Formula & Space group & lab value & Functional & Result \\
\hline
MgHfF$_{6}$ & R$\bar{3}$, No. 148 & - & r2SCAN, of the electrons alone, at long wavelengths & refractive index anisotropy (Δn) 0.004; optical refractive index 1.445 \\
gamma-titanium monohydride & P4$_{2}$/mmc, No. 131 & - & r²SCAN & intrinsic (phonon-limited) resistivity along the easy transport direction at 300 K 16.59 μΩ·cm; ratio of the resistivity along the least conductive direction to that along the most conductive 3.26; r2SCAN electron-phonon resistivity at 77 K in the Ziman approximation 3.57 μΩ·cm; temperature coefficient of the phonon-limited resistivity at 300 K in r2SCAN 0.381 % per K; Drude relaxation time at 300 K (r2SCAN) 14.8 fs; plasma energy ħω_p (r2SCAN) 3.27 eV \\
zincblende tin antimonide & - & SnSb (phase not stated): band gap = 0 eV (a metal, no gap) & r2SCAN+rVV10 & theoretical electronic band gap 0.00 eV \\
LiC2H & P21/m & - & r2SCAN+rVV10 & average volume per atom 12.6 Å³/atom \\